First-principles data

Crystal; Functional; Remark; Migration energy of the F–vacancy pair on W sites along [1-10] [eV]; Migration energy of the F–vacancy pair on W sites along [33-1] [eV]; F interstitial migration barrier along [1-10] [eV]; F interstitial migration barrier along [33-1] [eV]
F diffusion along the Σ19 (116)[1-10] symmetric tilt grain boundary in bcc W; DFT (r2SCAN); this method missed its lab check; 2.10; 3.54; 0.80; 3.26